Computed values

bilayer with CdCl2 on top of W0.5Mo0.5Te2; r2SCAN+rVV10 with HSE06 band edges (remark: this method failed a lab check: barrier for holes); hole barrier from W0.5Mo0.5Te2 into CdCl2: 4.03 eV
bilayer with YOI on top of MoSi2N4; r2SCAN+rVV10 with HSE06 band edges (remark: this method failed a lab check: barrier for holes); hole barrier from MoSi2N4 into YOI: 0.896 eV
WSeTe on HfSeS; r2SCAN+rVV10 with HSE06 band edges (remark: unreliable, as it has next to no gap; this method failed a lab check: barrier for holes); hole barrier from HfSeS into WSeTe: -1.35 eV
bilayer with LaOCl on top of antimonene; r2SCAN+rVV10 with HSE06 band edges (remark: this method failed a lab check: barrier for holes); hole barrier from antimonene into LaOCl: 3.21 eV
bilayer with Sb2Te3 on top of Bi2Te3; r2SCAN+rVV10 with HSE06 band edges (remark: this method failed a lab check: barrier for holes); hole barrier from Bi2Te3 into Sb2Te3: -0.436 eV
bilayer with SnS on top of CdPSe3; r2SCAN+rVV10 with HSE06 band edges (remark: this method failed a lab check: barrier for holes); hole barrier from CdPSe3 into SnS: -1.11 eV
ZrSSe on PtTeS; r2SCAN+rVV10 with HSE06 band edges (remark: this method failed a lab check: barrier for holes); hole barrier from PtTeS into ZrSSe: -0.127 eV
MgBr2 on GeSe; r2SCAN+rVV10 with HSE06 band edges (remark: this method failed a lab check: barrier for holes); hole barrier from GeSe into MgBr2: 3.09 eV
PtS2 on HfSeS; r2SCAN+rVV10 with HSE06 band edges (remark: this method failed a lab check: barrier for holes); hole barrier from HfSeS into PtS2: 0.756 eV
bilayer with PbO on top of ZrSe3; r2SCAN+rVV10 with HSE06 band edges (remark: this method failed a lab check: barrier for holes); hole barrier from ZrSe3 into PbO: -0.211 eV
bilayer with W0.5Mo0.5S2 on top of InSe; r2SCAN+rVV10 with HSE06 band edges (remark: this method failed a lab check: barrier for holes); hole barrier from InSe into W0.5Mo0.5S2: -0.368 eV
bilayer with WTeSe on top of MoTeS; r2SCAN+rVV10 with HSE06 band edges (remark: this method failed a lab check: barrier for holes); hole barrier from MoTeS into WTeSe: -0.769 eV
bilayer with HfS2 on top of W0.25Mo0.75Se2; r2SCAN+rVV10 with HSE06 band edges (remark: this method failed a lab check: barrier for holes); hole barrier from W0.25Mo0.75Se2 into HfS2: 1.31 eV
bilayer with ZrSe2 on top of PtSSe; r2SCAN+rVV10 with HSE06 band edges (remark: this method failed a lab check: barrier for holes); hole barrier from PtSSe into ZrSe2: -0.0734 eV
bilayer with MgAl2Se4 on top of ZrSSe; r2SCAN+rVV10 with HSE06 band edges (remark: unreliable, as it has next to no gap; this method failed a lab check: barrier for holes); hole barrier from ZrSSe into MgAl2Se4: -0.884 eV
bilayer with PtTe2 on top of ZrSeS; r2SCAN+rVV10 with HSE06 band edges (remark: unreliable, as it has next to no gap; this method failed a lab check: barrier for holes); hole barrier from ZrSeS into PtTe2: -1.39 eV
bilayer with SnSe2 on top of W0.25Mo0.75Se2; r2SCAN+rVV10 with HSE06 band edges (remark: this method failed a lab check: barrier for holes); hole barrier from W0.25Mo0.75Se2 into SnSe2: 0.959 eV
bilayer with WSe2 on top of W0.5Mo0.5Se2; r2SCAN+rVV10 with HSE06 band edges (remark: this method failed a lab check: barrier for holes); hole barrier from W0.5Mo0.5Se2 into WSe2: -0.190 eV
bilayer with PtSeS on top of W0.25Mo0.75Se2; r2SCAN+rVV10 with HSE06 band edges (remark: this method failed a lab check: barrier for holes); hole barrier from W0.25Mo0.75Se2 into PtSeS: 1.09 eV
bilayer with MoSSe on top of PbBi2Te4; r2SCAN+rVV10 with HSE06 band edges (remark: this method failed a lab check: barrier for holes); hole barrier from PbBi2Te4 into MoSSe: -0.00124 eV
HfSe3 on SiH; r2SCAN+rVV10 with HSE06 band edges (remark: this method failed a lab check: barrier for holes); hole barrier from SiH into HfSe3: 0.159 eV
PtS2 on MoSTe; r2SCAN+rVV10 with HSE06 band edges (remark: this method failed a lab check: barrier for holes); hole barrier from MoSTe into PtS2: 1.99 eV
bilayer with AlOCl on top of W0.5Mo0.5S2; r2SCAN+rVV10 with HSE06 band edges (remark: this method failed a lab check: barrier for holes); hole barrier from W0.5Mo0.5S2 into AlOCl: 2.83 eV
bilayer with PtTeSe on top of SnS; r2SCAN+rVV10 with HSE06 band edges (remark: this method failed a lab check: barrier for holes); hole barrier from SnS into PtTeSe: 0.125 eV